According to DFT-r2SCAN, a free-standing 1.21 nm thick (110) film of Rh (Fm-3m) (9 atomic layers, with 9.8 N atoms/nm² adsorbed in an ordered layer on the top face) (remark: not checked against measurements; magnetic here, unlike the bulk, perhaps spuriously) has an adsorption energy per N atom (against ½ N2, negative if bound, without zero-point energy) of -0.05 eV.